First-principles data

| Compound | Space group | Theory | Plasma frequency [eV] | Rms Fermi velocity [×10⁵ m/s] | Resistivity times mean free path [×10⁻¹⁶ Ω m²] | Lowest plasma frequency [eV] | Highest plasma frequency [eV] | Resistivity times mean free path along best axis [×10⁻¹⁶ Ω m²] |
|---|---|---|---|---|---|---|---|---|
| monoclinic Na₂PaTiS₄ | P2/m | r2SCAN | 0.37 | 1.86 | 715 | 0.05 | 0.56 | 310 |